Calculated properties

Formula, Space group, Case, Theory, Calculated E_gap [eV], experiment
AgGaTe2, I-42d, -, GW (G0W0@r2SCAN), 1.26, "band gap 1.32 eV (chalcopyrite, direct)"
Mo4CuAl3, P3m1, -, HSE, 0.00, -
GaAl3As2P2, P3m1, -, HSE03, 1.95, -
MgCdZnS3, R3m, -, HSE, 2.89, -
Na2ThBr6, P-31m, -, HSE06+D3(BJ), 5.44, -
NbO2, P4_2/mnm, at the lattice parameters of TiO2, HSE, 0.00, unstrained NbO2 (I41/a): band gap 0.88 eV
YGaN2, P-4m2, -, HSE06@PBE, 1.54, -
In2Te, Cmcm, ε_biax = +1% in the (100) plane, vdW-DF-cx, 0.00, -
MgPb3Sn2Se6, P3m1, -, HISS, 0.40, -
BaIn2Ga2, I4/mmm, ε_biax = +1.2% in the (110) plane, r2SCAN+D3(BJ), 0.00, -
Zn5SnSi, P4/mmm, on the lattice of Pd5SnSi, r²SCAN, 0.00, -
SrTiO3, R3c, -, GGA-PBEsol, 2.12, "SrTiO3 (cubic perovskite, Pm-3m): band gap 3.2 eV"